Simulation summary

Zn(VO)2(PO4)2 (Fdd2) | r2SCAN+U | mh* (∥ c): 3.6 m_0 | a-axis hole effective mass: 14 m_0 | mh* along b: 34 m_0
NaAgBrCl (P-6m2) | r2SCAN+rVV10 | hole effective mass in the ab plane: 4.4 m_0 | mh* (∥ c): 0.41 m_0